DFT results

Task: estimate the PBEsol ΔSCF on r2SCAN+rVV10 geometries result for a surface Si atom (bonded to Si and 2 Ge, and to Cl of the adsorbate; 0.5 Å below the adsorbate-free surface's top heavy atom) beside reacted SiMe3Cl (split into C3H9Si (on Ge) and Cl (on Si)) on buckled-dimer Si0.5Ge0.5(100)p(2×2) surface without adsorbates (areal coverage of 0.82 per square nanometer) (remark: its lab check passed, but had no case like this; one random arrangement of the alloy; other products may be lower).
Answer: Si 2p3/2 BE (vs. E_vac of the adsorbate-free surface, one-point calibration to experiment) 105.00 eV and silicon 2p3/2 core-electron binding energy shift (ΔCEBE) from the same level in the substrate 0.71 eV

Task: estimate the r2SCAN+rVV10 result for HfO2, o-phase, Pbca, antipolar (εxx = εyy = +3% referred to the polar phase's (111) plane, this phase's own lowest-energy orientation) (remark: not checked against measurements).
Answer: shortest axis of the pseudocubic unit cell 5.070 Å, intermediate pseudocubic lattice parameter 5.104 Å and longest pseudocubic lattice constant 5.286 Å

Task: estimate the r2SCAN + SOC result for Hf2Pd2In in P4/mbm (r2SCAN lattice parameters and atomic positions).
Answer: Sharvin conductance per unit area through the (001) plane 0.699 ×10¹⁵ S/m², Sharvin conductance per unit area through the (100) plane 0.273 ×10¹⁵ S/m², Sharvin conductance per unit area through the (110) plane 0.253 ×10¹⁵ S/m², Sharvin conductance per unit area through the (101) plane 0.648 ×10¹⁵ S/m² and Sharvin conductance per unit area through the (111) plane 0.611 ×10¹⁵ S/m²

Task: estimate the ωB97X-D3(BJ) result for gaseous W(O)H⁺ (triplet, cation of: hydridooxotungsten).
Answer: stockholder (Hirshfeld) charge on W 1.13 e, stockholder (Hirshfeld) charge on O -0.13 e, stockholder (Hirshfeld) charge on H 0.00 e, Hirshfeld spin population on the W atom 2.06, Hirshfeld spin population on the O atom -0.07 and Hirshfeld spin population on the H atom 0.01

Task: estimate the harmonic transition-state theory on RPBE//rev-vdW-DF2 result for *AlH(CH3)2Cl + *RuCl3 → *Ru(CH3)Cl3 + *AlH(CH3)Cl on Al-terminated RuAl(100) (remark: a bond is so stretched that an adsorbate may be little more than its pieces; the barrier may be too low, as DFT didn't follow the whole path; a lower minimum lies just before the saddle).
Answer: log10 of the forward reaction rate per site in s⁻¹ at unit coverages and 200 °C 4.8, log10 of the forward reaction rate per site in s⁻¹ at unit coverages and 300 °C 6.1 and log10 of the forward reaction rate per site in s⁻¹ at unit coverages and 400 °C 7.0

Task: estimate the transition-state theory on HSE06-D3(BJ)//r2SCAN+rVV10 result for the reaction N-H* + HfCl4 → N-HfCl3* + HCl at a full inhibitor layer of benzoic acid (bound by PhCOOH + NH2* → C7H5O2* + NH3; 4.3 per nm²) on NH2/NH-terminated amorphous Si3N4 (4.3 NH2/nm², 4.3 NH/nm²) (in-plane cell area 1.16 nm², pressure of the gas 10 Pa) (remark: not checked against measurements; from a constrained structure, not a true saddle; its edge-sharing tetrahedra may be unusually reactive; one patch of a glass that a learned potential made; the slab has a lower form; with estimated vibrations).
Answer: lg(k/s⁻¹) for the reaction starting from the adsorbed state, 250 °C -19.8

Q: What does r2SCAN meta-GGA give for wz-Al0.67Sc0.33N with a cation-site Y concentration of 16.7% ((0001) film, in-plane biaxial strain -3%, a single quasi-random Al24Sc16Y8N48 configuration) (remark: not checked against measurements)?
A: The cell parameter a is 3.302 Å and the lattice parameter c is 5.247 Å.

Q: What does PBEsol + Landauer transport give for Cl at the (10-12)[1-210] symmetric tilt grain boundary in hcp Ru (sitting substitutionally on Ru positions, solute excess counted as 2.92 solute atoms per nm²) (remark: the same calculation in r2SCAN missed its lab check on pure metals' clean boundaries; may not be converged)?
A: The solute-induced increase in specific grain boundary resistance is 0.119 fΩ m², the resistance-area product is 0.663 fΩ m², the mean electron reflectivity is 53.4 % and the areal Landauer conductance is 0.8059 ×10¹⁵ S/m².